Simulation summary

* Nb$_2$Co$_3$Ag in Ama2, #40: hybrid DFT (HSE06) (remark: doubtful: it includes the strain energy of another functional's geometry) formation energy per atom 0.59 eV atom⁻¹
* Be$_4$Sn$_4$P$_6$BiSb in P1, #1: optB86b-vdW (remark: doubtful: it includes the strain energy of another functional's geometry) formation energy per atom -0.13 eV atom⁻¹